First-principles data

| formula | space group | case | functional | remark | result |
|---|---|---|---|---|---|
| (10-11) hexagonal SrO surface | #194 | 14.9 Å film | HSE06 | - | ionization potential 5.3 eV |
| LaAuCu2 | - | (11-20) thin film, about 9 Å thick (on the ordered crystal's own axes) | r²SCAN | - | density of states N(E) averaged over approximately E_F ± 0.2 eV 0.564 states/eV per atom |
| orthorhombic CaTi2O4 | #63 | - | PBEsol+DMFT | - | long-time d-shell moment in the paramagnet (maximum over sites) 0.223 μ_B; largest instantaneous d-shell magnetic moment 1.336 μ_B |
| (11-20) rhombohedral SnGe3S2Se2 surface | #160 | 5.9 Å film | HSEsol | - | EA 4.1 eV |
| Au5Cu6Zn | Immm | Ga substituting for Au (site 2 of 3), 1 in 15 | r²SCAN | - | density of states N(E) averaged over approximately E_F ± 0.4 eV 0.282 states/eV per atom |
| IrCu | P4/nmm | (110) surface, 7.7 Å film | HSE06 | doubtful: it includes the strain energy of another functional's geometry | surface formation energy 2.7 J m-2 |
| hexagonal Mg3BN3 | #176 | - | PBEsol | - | minimum optical phonon frequency ω_min at the Γ point (imaginary modes negative) 233.3 cm^-1; mean electronic dielectric constant ε_∞ 5.307; direction-averaged n(0) 2.304; birefringence Δn (n_e − n_o) -0.284 |
| cubic ScHfPtPd | #216 | neutral V(Pd) center, 32-atom cell, from the pure elements | optB86b-vdW | doubtful: it includes the strain energy of another functional's geometry | formation enthalpy 2.0 eV |
| (110) tetragonal Ti4IrAu surface | #123 | 8.6 Å film | r²SCAN | - | E_vac − E_F 4.1 eV |
| Sc6Bi2Se11S | Pm | - | HSE06 | - | calculated bandgap energy 2.0 eV |
| V2MoSi | Ama2 | (110) surface, 3.8 Å film | r2SCAN+D3(BJ) | - | E_vac − E_F 4.1 eV |
| (100) monoclinic La3NOS2 surface | #12 | 7.8 Å film | r2SCAN+D3(BJ) | - | EA 2.1 eV |
| (001) cubic IrAsTe surface | #198 | 6.2 Å film | HISS | - | ionization potential 5.5 eV |
| Mg2LaAs2 | - | (10-11) thin film, about 10 Å thick (on the ordered crystal's own axes), with Bi for the outermost As | r²SCAN | - | E_vac − E_F 4.4 eV |
| orthorhombic Hf3Pd4Bi2Sb2 | #42 | Sc(Hf) center (site 2 of 2), 1 in 9 | MACE-MPA-0 (machine-learned potential) | - | substitution energy E_sub -0.9 eV |
| CaMgPt2Al | - | (100) thin film, about 10 Å thick, with Ga for the outermost Al | vdW-DF3-opt1 | - | E_vac − E_F 3.9 eV |
| Hf4ZrS4Se6 | Cm | sheet, 2 layers | rVV10 | - | EA 5.2 eV |
| orthorhombic InSe | #63 | - | HSE06+D3 | - | volume per atom 30 Å³ per atom |
| YbRu2Ge2 | I4/mmm | neutral Ge-on-Ru antisite, 25-atom cell | HSE12s | - | density of states N(E) averaged over approximately E_F ± 0.4 eV 0.359 states/eV per atom |
| LaRhNiGa2 | P4/nmm | - | r²SCAN | - | density of states N(E) averaged over approximately E_F ± 0.2 eV 0.517 states/eV per atom |
| zinc-blende InAs | - | Ru(In) center, 1 in 16 | SCAN+rVV10 | doubtful: it includes the strain energy of another functional's geometry | substitution energy E_sub 2.1 eV |
| (100) monoclinic Ga2Al3O8 surface | #12 | 9.0 Å film | HISS | - | density of states N(E) averaged over approximately E_F ± 0.2 eV 0.410 states/eV per atom |
| (100) tetragonal RbCaCl3 surface | #140 | 3.7 Å film | HSE06 | - | EA 1.9 eV |
| triclinic Ge10Si5C | #1 | neutral V(Ge) center (site 10 of 10), 32-atom cell, from the pure elements | rev-vdW-DF2 | doubtful: it includes the strain energy of another functional's geometry | formation enthalpy 2.0 eV |